DFT results

1. in-plane diffusion of Sn in the Σ3 (112)/[11̄0] symmetric tilt GB of BCC Mo: RPBE (remark: the same calculation in r2SCAN missed its lab check) energy of the substitutional Sn above the most stable state of Sn there 0.00 eV, energy of the pair of substitutional Sn and a vacancy on Mo sites above the most stable state of Sn there 1.89 eV